First-principles data

## trigonal BaLaNbO₅ (space group P3)
r2SCAN meta-GGA results
formation energy: -3.29 eV per atom

## PdSnGe (space group C2/m)
r2SCAN meta-GGA results
volume: 21.0 Å³ per atom

## CaC2-III (space group C2/m), (10-1) surface
r2SCAN meta-GGA results
surface energy: 0.54 J/m²

## monoclinic TlCuMoSe₂S₂ (space group C2)
r2SCAN meta-GGA results
magnetic moment: 0.00 μB per atom

## orthorhombic NdMo₂O₇ (space group Pnma)
r2SCAN meta-GGA results
volume: 12.8 Å³ per atom

## Mg3MnO4 (space group Pm-3m)
r2SCAN+U results
shear modulus: 110 GPa
Young's modulus: 268 GPa

## monoclinic Ge₅OSe₄ (space group P2₁/c)
r2SCAN+rVV10 results
volume: 22.4 Å³ per atom

## tetragonal Ba₂V₅SbAs₄ (space group I4/m)
r2SCAN meta-GGA results
density: 5.38 g/cm³
energy above competing phases: 115 meV/atom
cohesive energy: 4.17 eV/atom
states at Fermi level: 0.18 per eV per atom

## CsSrI3 (space group Pnma)
r2SCAN meta-GGA results
bulk modulus: 13 GPa

## Pb5SnO8 (space group P2/m)
AMSET (on r2SCAN's bands) results
mobility of electrons in the cell: 41.9 cm²/(V s)
mobility of holes in the cell: 42.8 cm²/(V s)

## monoclinic TiIr₂O₇ (space group P2)
r2SCAN+rVV10 results
largest atomic moment: 0.60 μB
magnetisation: 0.00 T
size of the spin polarisation at Fermi level: 0.00 %
lead of parallel spins over the best other order: -17 meV per magnetic atom

## tetragonal Co₉Si₄B₂ (space group I4̄2m)
PBEsol+DMFT at 600 K with a fixed double counting results
magnetic ions' share of the states at the poorer edge of the gap by DMFT, taken as 0 if there is no gap or a wide band sets it: 0.00 %
mean lasting moment of the Co atoms by DMFT: 0.24 μB